Computed values

Crystal & System & Method & Remark & Thermochemical threshold at 0 K [eV] \\
\hline
the gas-phase dissociative electron attachment e⁻ + HfMe(NMe2)2 → Hf(NMe2)2 + CH3⁻ & - & r2SCAN-D4//ωB97X-D3(BJ) & not checked against measurements & 3.31 \\
gas-phase dissociative electron attachment e⁻ + AlCl3(NCMe) → AlCl2(NCMe)⁻ (as loosely held pieces) + Cl & NCMe: acetonitrile & PBE0-D3(BJ)//ωB97X-D3(BJ) & not checked against measurements & 3.34 \\
PbF⁺ formation from gas-phase PbOF (e⁻ + PbOF → PbF⁺ + O + 2e⁻) & - & CCSD(T)//ωB97X-D3(BJ) & not checked against measurements & 10.17 \\
gas-phase dissociative ionization e⁻ + HfCp(NH2) → HfCp + NH2⁺ + 2 e⁻ & - & CCSD(T)//ωB97X-D3(BJ) & not checked against measurements; spin-contaminated & 15.50 \\
the gas-phase dissociative ionization e⁻ + MoO2(OEt) → MoO(OEt)⁺ + O + 2 e⁻ & - & CCSD(T)//ωB97X-D3(BJ) & not checked against measurements; some of this molecule's thresholds have a large triples correction & 14.06 \\
the gas-phase ion-pair formation e⁻ + Zr(O)H2 → ZrH2⁺ + O⁻ + e⁻ & - & PBE0-D3(BJ)//ωB97X-D3(BJ) & not checked against measurements & 13.34 \\
the gas-phase ion-pair formation e⁻ + SbOF2 → SbOF⁺ + F⁻ + e⁻ & - & PBE0-D3(BJ)//ωB97X-D3(BJ) & not checked against measurements & 10.05 \\
gas-phase dissociative electron attachment e⁻ + SiMe2(OH)2 → SiMe(OH)2 + CH3⁻ & - & PBE0-D3(BJ)//ωB97X-D3(BJ) & not checked against measurements & 3.97 \\
appearance of O⁺ from gaseous SiH$_{3}$O under electron impact (co-products: SiH$_{3}$ + 2 e⁻) & parent molecule: siloxy radical & B2GP-PLYP-D3(BJ)//ωB97X-D3(BJ) & not checked against measurements & 18.14 \\
gas-phase ion-pair formation e⁻ + CuCl(NCMe) → CuCl⁻ + MeCN⁺ + e⁻ & NCMe: acetonitrile & B2GP-PLYP-D3(BJ)//ωB97X-D3(BJ) & not checked against measurements & 12.63 \\
gas-phase dissociative ionization e⁻ + HfF2(NMe2)2 → HfF(NMe2)2 + F⁺ + 2 e⁻ & - & r2SCAN-D4//ωB97X-D3(BJ) & not checked against measurements & 24.43 \\
gas-phase dissociative ionization e⁻ + TeCl(OiPr) → TeCl + OiPr⁺ (rearranged) + 2 e⁻ & - & PBE0-D3(BJ)//ωB97X-D3(BJ) & not checked against measurements & 7.84 \\
gas-phase dissociative electron attachment e⁻ + BMe(NH3) → B(NH3) + CH3⁻ & - & ωB97M-V//ωB97X-D3(BJ) & not checked against measurements & 3.76 \\
gas-phase dissociative ionization e⁻ + Hf(MeCp)Me(OMe) → HfMe(OMe)⁺ + MeCp + 2 e⁻ & - & ωB97M-V//ωB97X-D3(BJ) & not checked against measurements & 10.63 \\
gas-phase ion-pair formation e⁻ + Mo(EtCp)(CO)(NO) → Mo(CO)(NO)⁺ + EtCp⁻ + e⁻ & - & PBE0-D3(BJ)//ωB97X-D3(BJ) & not checked against measurements; the double hybrid and the other functionals disagree & 9.97 \\
the gas-phase ion-pair formation e⁻ + i-C3F7OCH3 → i-C3F7⁻ + OCH3⁺ (rearranged) + e⁻ & parent molecule: heptafluoroisopropyl methyl ether & PBE0-D3(BJ)//ωB97X-D3(BJ) & not checked against measurements & 8.65 \\